{"compound": "amorphous SiO2 surface bearing 4.1 OH groups per nm²", "system": "reaction O-H* + Ru(PhEt)(Et-chd) → O-Ru(PhEt)(Et-chd·H)* (Ru(PhEt)(Et-chd) = (1-ethyl-1,4-cyclohexadiene)(ethylbenzene)ruthenium) at a full inhibitor layer of trimethoxy(propyl)silane (bound by Si(nPr)(OMe)3 + H* → SiC5H13O2* + CH4O; 2.8 per nm²), 1.45 nm² supercell, gas pressure 10 Pa", "method": "transition-state theory on optB88-vdW//r2SCAN+rVV10", "remark": "not checked against measurements; a structure isn't fully relaxed; from a constrained structure, not a true saddle; one patch of a glass that a learned potential made; the slab has a lower form; with estimated vibrations", "log10 of the rate constant of the reaction from the adsorbed state in s⁻¹ (250 °C)": -48.3}
{"compound": "amorphous HfO2 surface bearing 6.7 OH groups per nm²", "system": "reaction O-[C3H9Si]* + HfCp(OMe)3 → O-Hf(C5H5)(OMe)2* + [C3H9Si]OMe (HfCp(OMe)3 = (cyclopentadienyl)trimethoxohafnium) at a full inhibitor layer of (dimethylamino)trimethylsilane (bound by SiMe3(NMe2) + H* → SiC3H9* + C2H7N; 2.5 per nm²), less one molecule per cell,, 1.19 nm² supercell, gas pressure 10 Pa", "method": "transition-state theory on ωB97M-V//r2SCAN+rVV10", "remark": "not checked against measurements; from a constrained structure, not a true saddle; one patch of a glass that a learned potential made; with estimated vibrations", "log10 of the rate constant of the reaction from the adsorbed state in s⁻¹ (250 °C)": 1.3}